DFT results

## LaYCu2Ga2 (P-3m1)
DFT (PBEsol) results
elastic stiffness constant C33: 97.62 GPa
elastic stiffness constant C44: 29.74 GPa
direction-averaged Drude plasma frequency: 3.527 eV
ωp (basal plane): 3.546 eV
c-axis Drude plasma frequency: 3.488 eV
orientation-averaged ρλ product: 16.41 10⁻¹⁶ Ω m²

## CdSb2 (I4_122)
DFT-LDA results
elastic stiffness constant C33: 67.89 GPa
elastic stiffness constant C44: 26.43 GPa
ν (Hill average): 0.337

## LiAu2ZnAl (P3m1)
DFT (PBEsol) results
elastic stiffness constant C33: 232.6 GPa
elastic stiffness constant C44: 25.29 GPa
direction-averaged Drude plasma frequency: 7.029 eV
ωp (basal plane): 6.718 eV
c-axis Drude plasma frequency: 7.615 eV
orientation-averaged ρλ product: 10.19 10⁻¹⁶ Ω m²

## CdTlAs3O6 (R3)
DFT (PBEsol) results
elastic stiffness constant C33: 42.76 GPa
elastic stiffness constant C44: 12.51 GPa
ν (Hill average): 0.315
isotropic aggregate VP: 2.809 km/s
vt (polycrystal): 1.460 km/s
elastic Debye temperature θD: 181.1 K

## Nb2TaMo2 (I4/mmm)
DFT (PBEsol) results
elastic stiffness constant C33: 337.0 GPa
elastic stiffness constant C44: 69.46 GPa
direction-averaged Drude plasma frequency: 7.785 eV
ωp (basal plane): 8.091 eV
c-axis Drude plasma frequency: 7.134 eV
orientation-averaged ρλ product: 6.135 10⁻¹⁶ Ω m²

## NbIrGa (P-62m)
DFT (PBEsol) results
elastic stiffness constant C33: 363.1 GPa
elastic stiffness constant C44: 96.45 GPa
ν (Hill average): 0.303
isotropic aggregate VP: 5.377 km/s
vt (polycrystal): 2.857 km/s
elastic Debye temperature θD: 383.5 K

## TiHfAu (P-3m1)
DFT (PBEsol) results
elastic stiffness constant C33: 275.9 GPa
elastic stiffness constant C44: 36.44 GPa
direction-averaged Drude plasma frequency: 3.468 eV
ωp (basal plane): 3.370 eV
c-axis Drude plasma frequency: 3.656 eV
orientation-averaged ρλ product: 12.18 10⁻¹⁶ Ω m²

## MgCu2GeTe4 (I-42m)
r2SCAN meta-GGA results
elastic stiffness constant C33: 67.41 GPa
elastic stiffness constant C44: 29.36 GPa
ν (Hill average): 0.318
isotropic aggregate VP: 3.900 km/s
vt (polycrystal): 2.015 km/s
elastic Debye temperature θD: 220.1 K